{"compound": "Ca3Ag2Ga2", "space_group": "Pbcm", "method": "r2SCAN", "average Bader charge of Ca [e]": 1.35, "average Bader charge of Ag [e]": -0.99, "average Bader charge of Ga [e]": -1.03}
{"compound": "Ca2Au3ZnGe4", "space_group": "P-4m2", "method": "r2SCAN", "reflectance dip wavelength [nm]": 530, "reflectance at the dip minimum [%]": 45}
{"compound": "KNa2InF6", "space_group": "R3", "method": "HSE06", "calculated direct band gap [eV]": 7.51, "calculated SOC-corrected band gap [eV]": 7.46}
{"compound": "BaV(PO4)2", "space_group": "C2/m", "method": "r²SCAN+U", "single-crystal elastic constant C11 [GPa]": 103, "single-crystal elastic constant C12 [GPa]": 54.2, "single-crystal elastic constant C13 [GPa]": 23.5, "single-crystal elastic constant C22 [GPa]": 209, "single-crystal elastic constant C23 [GPa]": 56.8, "single-crystal elastic constant C33 [GPa]": 119}
{"compound": "Sr2ZnIn8", "space_group": "P4/mmm", "method": "r2SCAN", "width of the hyperbolic frequency range [eV]": 0.00, "mean imaginary dielectric constant ε₂ due to interband transitions at wavelengths of 800 to 2500 nm": 68}
{"compound": "K3CdF6", "space_group": "P21/c", "method": "r2SCAN", "net magnetic moment μ [Bohr magnetons per atom]": 0.10}
{"compound": "Ag4Au5", "space_group": "I4/mmm", "method": "r2SCAN", "shortest Au–Au distance [Å]": 2.88, "shortest Ag–Ag distance [Å]": 2.89}
{"compound": "Sc2Pt2Ga", "space_group": "C2/c", "method": "r2SCAN", "real part of the dielectric function at 633 nm": -2.0, "imaginary dielectric function ε2(633 nm)": 15}